r²SCAN run on IrNi3CuAl5 (P4mm), (110) surface, 6.2 Å film finished: ⟨d_NN⟩ = 2.469 Å, extent of the slab's atomic coordinates along the surface normal = 4.533 Å, shortest interatomic distance = 2.366 Å